{"compound": "BiSbTe3", "space_group": "P2/m", "system": "Ir on Sb's site, an ordered alloy", "method": "r2SCAN+rVV10 with HSE06 band edges", "remark": "this method missed its lab check", "only stable charge state [e]": 0.00}
{"compound": "amorphous GaZnO_x (Ga/Zn = 1/1)", "system": "Zn atom (bonded to 4 O; 2.98 Å from the defect) at interstitial H (charge -1; as a hydroxyl; nearest metals Zn at 2.4 Å, Zn at 2.5 Å, Ga at 2.6 Å, Zn at 2.7 Å and Ga at 2.9 Å)", "method": "r2SCAN", "remark": "such values missed their lab check; a learned potential made the glass; metals trap two of the electrons", "⁶⁷Zn NMR quadrupolar coupling parameter C_Q [MHz]": 29.1, "η_Q": 0.55}
{"compound": "hydroxylated anatase TiO2(001) slab with 4.7 terminally bound OH per nm² of surface", "system": "intact adsorbed 1,2,4-triazole, surface concentration Γ = 0.78 nm⁻²", "method": "r2SCAN on r2SCAN+rVV10 geometries", "remark": "the real surface's full reconstruction is left out", "adsorbate-induced vacuum level shift relative to the adsorbate-free surface [eV]": -0.38}
{"compound": "α-cristobalite SiO2(101) with a single-silanol surface concentration of 4.9 × 10¹⁴ cm⁻²", "system": "reaction O-SiH2(NMe2)* + H2O → O-SiH2(OH)* + HNMe2 (co-reactant's ligand exchange; following O-H* + SiH2(NMe2)2 → O-SiH2(NMe2)* + HNMe2; the grafted Si is bonded to one O of the surface), calculated in a cell of 1.63 square nanometers", "method": "HSE06-D3(BJ)//r2SCAN+rVV10", "theoretical gap between the highest occupied and lowest unoccupied levels of the unreacted thin slab (surface states included) [eV]": 6.14, "pre-reaction HOMO level of the slab relative to E_vac [eV]": -7.10, "energy of the slab's lowest unoccupied state relative to the vacuum level before reaction [eV]": -0.96, "theoretical gap between the highest occupied and lowest unoccupied levels of the thin slab at the transition state (surface states included) [eV]": 6.79, "theoretical energy gap of the reacted thin slab including surface states once any gaseous product has left [eV]": 7.67, "slab HOMO energy vs. vacuum after reaction (any gas-phase product removed) [eV]": -8.92}
{"compound": "amorphous InGaO_x (In/Ga = 2/1)", "system": "O atom (bonded to 1 In and 2 Ga; 3.98 Å from the defect) at an O vacancy holding two H (charge +2; as one H on metal and a hydroxyl; the missing O was bonded to 1 In and 2 Ga; nearest metals Ga at 1.8 Å, Ga at 2.0 Å, In at 2.6 Å, In at 3.3 Å and In at 3.3 Å)", "method": "r2SCAN", "remark": "not checked against measurements; a learned potential made the glass; includes a lasting rearrangement of the glass; without the cell's charged background, about 0.2 eV higher per unit of positive charge; with the core hole its sign may differ", "O 1s binding energy shift in the initial-state approximation, relative to the O mean in the pristine film [eV]": 0.25, "O 1s BE shift (initial state only, same atom, defective minus pristine) [eV]": 0.24}
{"compound": "O vacancy near the interface of SiO2 on strain-relaxed Si0.25Ge0.75(001)", "system": "0.1 Å into the Si0.25Ge0.75 from interface 1, total charge +1, reaction: Si-H-Si → Si-Si + H on a nearby anion", "method": "r2SCAN + transition-state theory with a kT/h prefactor", "remark": "one path at one site in one model; the products have a lower arrangement; not checked against measurements", "log10 of the reverse-reaction rate per second with zero-point vibrational energy correction, 125 °C": 1.1, "log10 of the reverse-reaction rate per second with zero-point vibrational energy correction, 400 °C": 6.2}
{"compound": "(0001)-oriented wurtzite-type ZnO between Mo-terminated MoN(0001) electrodes at zero bias", "system": "8 cation planes thick, NiAs-type MoN strained to fit the film, single domain", "method": "r2SCAN+rVV10", "remark": "not checked against measurements; an interface reacted; a band edge is near the Fermi level in r2SCAN+rVV10, so carriers may spill into the film", "out-of-plane polarization change ΔP_z from the layered hexagonal phase to the film-center structure at zero field [μC/cm²]": 84.6, "electric displacement at the centre of the film [μC/cm²]": 84.0}
{"compound": "Ge", "system": "P(Ge)-v(Ge) associate, at the measured lattice, charge -2, spin 1/2, about Cs symmetry, nucleus: Ge with 4 Ge at 2.45 to 2.49 Å, 4.33 Å from the atom with the most spin, mean of 2 alike", "method": "r2SCAN on HSE06 geometries", "remark": "probably depends on the cell's size; sensitive to the k-mesh", "site spin magnetisation (Voronoi-cell integration) [electrons]": 0.036}
{"compound": "m-HfO2", "system": "point defect Fe(i), net spin moment: 3 μB for charge +3, 4 μB for charge +2", "method": "r2SCAN", "remark": "the spin is unsure; a lower electronic state was found; the host also self-traps holes; such energies were too low in their lab check", "vertical transition energy for radiative hole capture, initial charge state +2 [eV]": 0.31, "E_opt (vertical), hole photoionization to the valence band from charge +3 [eV]": 2.73}
{"compound": "a 4-atom In cluster on bare GaAs(110)", "system": "lowest form found, unreacted with the surface", "method": "rev-vdW-DF2", "remark": "the same calculation in r2SCAN+rVV10 missed its lab check; the flat form isn't level", "E_b = [n E_adatom/slab − E_cluster/slab − (n − 1) E_slab]/n [eV]": 0.27, "detachment energy of one atom to an isolated adatom [eV]": 0.50, "E_bind per atom, free-atom reference (positive = stable) [eV]": 2.18, "splitting energy into 2-atom + 2-atom adsorbed clusters [eV]": 0.47}
{"compound": "Mn_Si at the Σ3 (112)[1-10] STGB in fluorite-type CoSi2", "system": "boundary loaded with 0.96 solute atoms per nm²", "method": "PBEsol", "remark": "not checked against measurements", "E_seg (best site, relative to the matching site in bulk CoSi2, negative if bound) [eV]": -0.63}
{"compound": "non-crystalline In–Ga–Zn oxide with [In]:[Ga]:[Zn] = 1:4:1", "system": "Ga atom (with a share of the trapped electrons; neighbours O at 1.85, 1.89 and 1.91 Å; nearest metal Ga at 2.60 Å; 1.71 Å from the defect) at an O vacancy (charge 0; the missing O was bonded to 3 Ga; nearest metals Ga at 1.4 Å, Ga at 1.7 Å, Ga at 2.4 Å, Ga at 3.5 Å and In at 3.6 Å)", "method": "HSE06 ΔSCF on r2SCAN geometries", "remark": "not checked against measurements; a learned potential made the glass", "Ga 2p core-level shift (CLS) from the mean Ga binding energy in the pristine film [eV]": -0.58}
{"compound": "HfZrO4", "space_group": "Pc", "system": "point defect Y(Zr), polar orthorhombic phase, Hf and Zr in alternate (001) planes, charge +1, spin 1, about C1 symmetry, nucleus: O with 2 Zr at 2.07 to 2.15 Å and 1 Hf at 2.16 Å, 2.58 Å from the atom with the most spin", "method": "r2SCAN on HSE06 geometries", "remark": "a lower, rearranged state exists; in a test radical the isotropic part was over 25% off the all-electron value", "Fermi contact hyperfine coupling a_iso of ¹⁷O [MHz]": -9.38, "axial component of the ¹⁷O hyperfine tensor, (A∥ − A_iso)/2 [MHz]": -9.01}
{"compound": "Cu2O", "space_group": "Pn-3m", "system": "vacancy of O next to interstitial H, charge -1, C2v symmetry", "method": "PBEsol at r2SCAN's lattice", "⟨d(H–Cu)⟩ (defect H, 2 neighbors, 72-site cell, 1 k-point) [Å]": 1.691}
{"compound": "cubic Y2O3", "system": "point defect Bi(Y), on Y bonded to 6 O at 2.28 Å on average, magnetization 0 μB per cell at charge 0 and 1 μB per cell at charge -1", "method": "DD-r2SCAN", "remark": "one charge is never the lowest (negative U)", "(0/1-) CTL above the VBM [eV]": 5.43, "(0/1-) CTL below the CBM [eV]": 1.39}
{"compound": "AlN", "system": "Mg(Al)-Si(Al) associate, charge +1, spin 1/2, about C1 symmetry, nucleus: N with 3 Al at 1.90 to 1.91 Å and 1 Mg at 2.24 Å, with the most spin", "method": "PBEsol on HSE06 geometries", "isotropic ¹⁴N hfcc [MHz]": 8.57, "axial part b of the ¹⁴N hyperfine interaction (A∥ = a_iso + 2b) [MHz]": 18.3, "¹⁴N quadrupole coupling constant e²qQ/h [MHz]": 2.85, "site spin magnetisation (Voronoi-cell integration) [electrons]": 0.393}